{"compound": "Ge(111) with one Br bonded to every outermost Ge atom", "system": "etch step Cl2(g) → Cl (on a further Br) + Cl (on a further Ge), with the surface's Ge-Br parted, which frees BrCl (the first reaction of Cl2 near the Ge-Ge back bond of (*Ge)3GeBr), surface unit cell of 1.25 nm²", "method": "r2SCAN+rVV10", "r‡(Cl-Cl), bond cleaved in the reaction [Å]": 3.04, "ω_imag at the TS, lower bound on its absolute value [1/cm]": 214}